Calculated properties

We ran HSE06+D3 on wulfenite (PbMoO4) (I41/a) (remark: D3 may have made this false; the highest polar mode's) and found that its TO phonon at Γ is 790 cm⁻¹.